Computed values

Formula & Case & Functional & Remark & Result \\
\hline
bare Mo(110) surface & reaction MoF6 → MoF4* + F* + F* at a full inhibitor layer of aniline (bound by aniline → C6H6N* + ½ H2; 2.6 per nm²), simulation cell cross-section 1.54 nm² & optB88-vdW//r²SCAN+rVV10 & not checked against measurements; the adsorbed precursor is ionized, so this holds only at about one per cell; the inhibitors move aside, over an unknown barrier & activation barrier relative to the adsorbed state 0.97 eV \\
amorphous HfO$_2$ surface with an OH density of 6.7 nm⁻² & tetrakis(dimethylamido)hafnium adsorbed on a full inhibitor layer of benzoic acid (bound by PhCOOH + OH* → C7H5O2* + H2O; 5.0 per nm²), less one molecule per cell,, simulation cell cross-section 1.19 nm² & HSE06-D3(BJ)//r²SCAN+rVV10 & not checked against measurements; one patch of a glass that a learned potential made & E$_{ads}$ of the molecule (negative = bound) -0.80 eV \\
TiN(111), with a full layer of O in the places of the next N, and H on one O in three, carrying the product of O-H* + Mo(NMe2)4 → O-Mo(NMe2)3* + HNMe2 & H2 adsorbed, simulation cell cross-section 0.93 nm² & r²SCAN+rVV10 & the precursor's own reaction is doubtful & d$_{min}$(H_molecule–O_surface) 2.40 Å; Bader charge of the adsorbate 0.00 e \\
bare Pt(111) & reaction Ru(acac)3 → C15H20O6Ru* + H* (by C-H scission; Ru(acac)3 = tris(acetylacetonato)ruthenium), 1.67 nm² cell & optB88-vdW//r²SCAN+rVV10 & r2SCAN+rVV10 missed its lab check on barriers; its electronic state is in doubt; the adsorbed molecule has a nearly broken bond & activation barrier relative to the adsorbed state 1.42 eV \\
bare W(110) surface & reaction Hf(NMe2)4 → C8H23HfN4* + H* (by C-H scission; Hf(NMe2)4 = tetrakis(dimethylamido)hafnium) at a full inhibitor layer of phenylphosphonic acid (bound by PhPO3H2 → PC6H6O3* + ½ H2; 2.0 per nm²), simulation cell cross-section 1.48 nm² & optB88-vdW//r²SCAN+rVV10 & not checked against measurements; other bonds change too & final-state energy with products adsorbed, relative to reactants at infinite separation -1.84 eV \\
bare Cu(111) surface & reaction [C3H7O]* + Ru(EtCp)2 → EtCp* + [C3H7O]Ru(EtCp) (Ru(EtCp)2 = bis(ethylcyclopentadienyl)ruthenium) at a full inhibitor layer of isopropanol (bound by iPrOH → C3H7O* + ½ H2; 3.4 per nm²), simulation cell cross-section 1.48 nm² & r²SCAN+rVV10 & not checked against measurements & reaction energy to the fully separated products, referenced to the separated reactants 2.53 eV \\
bare C54-phase TiSi$_2$(001) & reaction Hf(NMe2)4 → C8H23HfN4* + H* (by C-H scission; Hf(NMe2)4 = tetrakis(dimethylamido)hafnium), 1.57 nm² supercell, gas pressure 10 Pa & transition-state theory on rev-vdW-DF2//r²SCAN+rVV10 & this method missed its lab check on sticking probabilities; the slab has a lower form & Arrhenius activation energy at 250 °C, relative to the adsorbed state 0.78 eV; common logarithm of the forward reaction rate coefficient (per second, from the adsorbed state) at 250 °C 5.1; decadic logarithm of the reverse reaction rate constant, k in s⁻¹, at 250 °C 12.1 \\
OH/H-terminated Si$_{0.5}$Ge$_{0.5}$(100) (Si-OH and Ge-H on every dimer, alternating from side to side along the row) & reaction O-H* + MoO2Cl2 → O-MoO2Cl* + HCl, simulation cell cross-section 1.22 nm² & HSE06-D3(BJ)//r²SCAN+rVV10 & r2SCAN+rVV10 missed its lab check on barriers; one random arrangement of the alloy & transition-state energy relative to the separated reactants -0.34 eV \\
hydroxylated monoclinic ZrO2(-111), with 4.5 bridging OH per nm², carrying the product of O-H* + Mo(MeCp)(CO)2(NO) → O-Mo(CO)2(NO)* + MeCpH & reaction Mo(CO)2(NO)* + H2 → Mo(CO)(NO)(H2)* + CO (with further changes of bonds, with the co-reactant's H-H bond parted), simulation cell cross-section 1.33 nm² & r²SCAN+rVV10 & other bonds change too; the reference surface relaxed to a lower form & d_Mo-H (new bond, product state) 1.85 Å \\
amorphous Al2O3 with 7.2 OH per nm² & reaction O-H* + Mo(NtBu)2(NMe2)2 → O-Mo(NtBu)2(NMe2)* + HNMe2 (Mo(NtBu)2(NMe2)2 = bis(tert-butylimido)bis(dimethylamido)molybdenum) at a full inhibitor layer of ethanol (bound by EtOH + OH* → C2H5O* + H2O; 5.4 per nm²), less one molecule per cell,, 1.11 nm² cell, gas at 10 Pa & transition-state theory on rev-vdW-DF2//r²SCAN+rVV10 & not checked against measurements; crowded by its periodic images; from a constrained structure, not a true saddle; one patch of a glass that a learned potential made; the slab has a lower form; the top may be a constrained point on the way into the layer; with estimated vibrations & log10 of net reaction events per site per second at 150 °C, disregarding competing reactions -23.2; log10 of net reaction events per site per second at 250 °C, disregarding competing reactions -19.8; log10 of net reaction events per site per second at 350 °C, disregarding competing reactions -17.6 \\
native oxide of molybdenum, modeled as amorphous MoO$_3$ with 4.1 OH per nm² & reaction O-H* + Hf(NMe2)4 → O-Hf(NMe2)3* + HNMe2 (Hf(NMe2)4 = tetrakis(dimethylamido)hafnium) at a full inhibitor layer of bis(dimethylamino)dimethylsilane (bound by SiMe2(NMe2)2 + H* → SiC4H12N* + C2H7N; 2.0 per nm²), 1.46 nm² supercell, gas pressure 10 Pa & transition-state theory on optB88-vdW//r²SCAN+rVV10 & not checked against measurements; from a constrained structure, not a true saddle; one patch of a glass that a learned potential made; the true top may be higher; with estimated vibrations & log10 of net reaction events per site per second at 150 °C, disregarding competing reactions 4.1; log10 of net reaction events per site per second at 250 °C, disregarding competing reactions 4.1; log10 of net reaction events per site per second at 350 °C, disregarding competing reactions 4.0 \\
bare Ru(0001) surface & triisobutylaluminium adsorbed on a full inhibitor layer of aniline (bound by aniline → C6H6N* + ½ H2; 1.9 per nm²), less one molecule per cell,, simulation cell cross-section 1.57 nm² & transition-state theory on rev-vdW-DF2//r²SCAN+rVV10 & not checked against measurements; with estimated vibrations & Arrhenius E$_a$ for molecular desorption at 250 °C 2.04 eV; log10 k$_{des}$ (k$_{des}$ in s⁻¹) for desorption of the intact molecule at 150 °C -4.8; log10 k$_{des}$ (k$_{des}$ in s⁻¹) for desorption of the intact molecule at 250 °C -0.1; log10 k$_{des}$ (k$_{des}$ in s⁻¹) for desorption of the intact molecule at 350 °C 3.0 \\
clean (110)-oriented NiAl surface & reaction Ru(dmbd)(CO)3 → Ru(dmbd)(CO)2* + CO* (Ru(dmbd)(CO)3 = tricarbonyl(2,3-dimethylbutadiene)ruthenium), 0.92 nm² supercell, gas pressure 10 Pa & transition-state theory on optB88-vdW//r²SCAN+rVV10 & r2SCAN+rVV10 missed its lab check on sticking probabilities; a higher saddle may lie on the way; the adsorbed molecule has a nearly broken bond; the product can fall back, so it assumes a further step that takes 1 s & log10 of net reaction events per site per second at 150 °C, disregarding competing reactions 4.2; log10 of net reaction events per site per second at 250 °C, disregarding competing reactions 2.0; log10 of net reaction events per site per second at 350 °C, disregarding competing reactions -1.0; log10 of net reaction events per site per second at 450 °C, disregarding competing reactions -3.1 \\
amorphous SiO$_2$ surface with an OH density of 4.1 nm⁻² & reaction O-H* + Ru(EtCp)2 → O-Ru(EtCp)* + EtCpH (Ru(EtCp)2 = bis(ethylcyclopentadienyl)ruthenium) at a full inhibitor layer of (tert-butyl)(dimethylamino)dimethylsilane (bound by SiMe2(tBu)(NMe2) + H* → SiC6H15* + C2H7N; 2.1 per nm²), less one molecule per cell,, simulation cell cross-section 1.45 nm² & HSE06-D3(BJ)//r²SCAN+rVV10 & not checked against measurements; one patch of a glass that a learned potential made; the slab has a lower form & final-state energy with products adsorbed, relative to reactants at infinite separation 1.35 eV; reaction energy to the fully separated products, referenced to the separated reactants 2.20 eV \\
amorphous Ta2O5 with 4.7 OH per nm², carrying the product of O-H* + Ru(acac)2(CO)2 → O-Ru(acac)(CO)2* + Hacac & H2 adsorbed, 1.27 nm² supercell, gas pressure 10 Pa & transition-state theory on optB88-vdW//r²SCAN+rVV10 & not checked against measurements; one patch of a glass that a learned potential made; the precursor's own reaction is doubtful; the reference surface relaxed to a lower form; the slab has a lower form & log10 of the equilibrium fractional coverage of the molecular (non-dissociated) precursor state at 250 °C, ignoring its reactions -7.0 \\
bare c-TaN(100) (distorted) & reaction Hf(NEtMe)4 → C12H31HfN4* + H* (by C-H scission, on the surface's metal atoms; Hf(NEtMe)4 = tetrakis(ethylmethylamido)hafnium), simulation cell cross-section 1.54 nm² & rev-vdW-DF2//r²SCAN+rVV10 & not checked against measurements; a structure isn't fully relaxed; its electronic state is in doubt; the ideal slab's distortion is peculiar to this cell & E(adsorbed products) − E(separated reactants), with the surface annealed -3.66 eV \\
(0001)-oriented hexagonal La$_2$O$_3$ with a hydroxyl-terminated surface carrying 10.0 OH sites per nm² & reaction [C6H6N]* + MoCl5 → Cl* + [C6H6N]MoCl4 at a full inhibitor layer of aniline (bound by aniline + OH* → C6H6N* + H2O; 3.3 per nm²), less one molecule per cell,, 1.20 nm² supercell, gas pressure 10 Pa & transition-state theory on rev-vdW-DF2//r²SCAN+rVV10 & not checked against measurements; the adsorbed precursor is ionized, so this holds only at about one per cell; the slab has a lower form; the surface has many forms, and lower ones may exist; with estimated vibrations & common logarithm of the forward reaction rate coefficient (per second, from the adsorbed state) at 400 °C 10.1 \\
wurtzite CoO(0001) with 5.7 bridging OH per nm² (a model of cobalt's native oxide) & reaction O-H* + Ru(tmm)(CO)3 → O-Ru(CO)3(tmm·H)* (Ru(tmm)(CO)3 = tricarbonyl(trimethylenemethane)ruthenium) at a full inhibitor layer of 3-hexyne (bound by hexyne + H* → C6H11*; 2.8 per nm²), 1.40 nm² cell, gas at 10 Pa & transition-state theory on optB88-vdW//r²SCAN+rVV10 & not checked against measurements; from a constrained structure, not a true saddle; the final products' energy is unknown; this method nearly closes the oxide's gap; with estimated vibrations & log10 of net reaction events per site per second at 150 °C, disregarding competing reactions -38.2; log10 of net reaction events per site per second at 250 °C, disregarding competing reactions -31.0; log10 of net reaction events per site per second at 350 °C, disregarding competing reactions -26.1 \\
clean CoSi$_2$(111) terminated by a Si-Co-Si trilayer & reaction C5H14NSi* → CH3* + C4H11NSi* at a full inhibitor layer of (dimethylamino)trimethylsilane (bound by SiMe3(NMe2) → SiC5H14N* + H*; 2.7 per nm²), simulation cell cross-section 1.10 nm² & RPBE//r²SCAN+rVV10 & r2SCAN+rVV10 missed its lab check on layers' densities and losses; the products may lie far above their lowest places & ΔE$_{rxn}$ to the adsorbed products 0.98 eV \\
amorphous WO$_3$ with 4.1 OH/nm² (model of the native oxide on W) & reaction O-H* + MoCl5 → O-MoCl4* + HCl at a full inhibitor layer of ethanol (bound by EtOH + OH* → C2H5O* + H2O; 3.4 per nm²), 1.46 nm² supercell, gas pressure 10 Pa & transition-state theory on HSE06-D3(BJ)//r²SCAN+rVV10 & not checked against measurements; a surface atom is drawn up, over an unknown barrier; from a constrained structure, not a true saddle; one patch of a glass that a learned potential made; the products lie above the transition state; with estimated vibrations & Arrhenius activation energy at 400 °C, relative to the adsorbed state 0.64 eV; common logarithm of the forward reaction rate coefficient (per second, from the adsorbed state) at 400 °C 8.4; log10 γ (γ = reaction probability per collision) at 400 °C -1.5 \\
bare β-Mo2N(001) & reaction Hf(NMe2)4 → C8H23HfN4* + H* (by C-H scission, on the surface's metal atoms; Hf(NMe2)4 = tetrakis(dimethylamido)hafnium), 1.44 nm² supercell, gas pressure 10 Pa & transition-state theory on optB88-vdW//r²SCAN+rVV10 & r2SCAN+rVV10 missed its lab check on sticking probabilities; its electronic state is in doubt; r2SCAN+rVV10's magnetism here may be an artefact; the slab has a lower form & Arrhenius activation energy at 250 °C, relative to the adsorbed state 0.51 eV; common logarithm of the forward reaction rate coefficient (per second, from the adsorbed state) at 250 °C 7.9; decadic logarithm of the reverse reaction rate constant, k in s⁻¹, at 250 °C 5.0; log10 γ (γ = reaction probability per collision) at 250 °C 0.0 \\
disordered RuO2 layer on Ru(0001), with 3.8 OH per nm² (a model of ruthenium's native oxide) & reaction AlMe2(OiPr) → C5H12AlO* + H* (by C-H scission; AlMe2(OiPr) = isopropoxodimethylaluminium), 1.57 nm² cell & r²SCAN+rVV10 & one patch of a glass that a learned potential made; other bonds change too; the reference surface relaxed to a lower form & d_H-O (new bond, product state) 0.96 Å; d_C-O (new bond, product state) 1.45 Å \\
Si(100)-(2×1), with one H on each dimer atom, carrying the product of Si-H* + MoO2Cl2 → Si-MoO2Cl* + HCl (with one of its O inserted into a bond of the surface) & reaction MoOCl(μ-O)* + H2 → MoHCl(OH)(μ-O)*, 1.18 nm² cell & HSE06-D3(BJ)//r²SCAN+rVV10 & not checked against measurements; a barrierless path may exist; a spin crossing wasn't calculated; a structure isn't fully relaxed; its electronic state is in doubt; the path was followed in a higher electronic state; the precursor's own reaction is doubtful & transition-state energy relative to the separated reactants 0.82 eV \\
F/NH-terminated amorphous Si$_3$N$_4$ (4.3 F nm⁻², 4.3 NH nm⁻²) & reaction N-H* + Hf(MeCp)2Me(OMe) → N-Hf(MeCp)2Me* + MeOH (Hf(MeCp)2Me(OMe) = methoxo(methyl)bis(methylcyclopentadienyl)hafnium), 1.16 nm² supercell, gas pressure 10 Pa & transition-state theory on HSE06-D3(BJ)//r²SCAN+rVV10 & not checked against measurements; its edge-sharing tetrahedra may be unusually reactive; one patch of a glass that a learned potential made; the slab has a lower form; with estimated vibrations & Arrhenius activation energy for product desorption into the gas phase at 250 °C 0.48 eV; base-10 logarithm of the product desorption rate constant in s⁻¹ at 250 °C 11.6 \\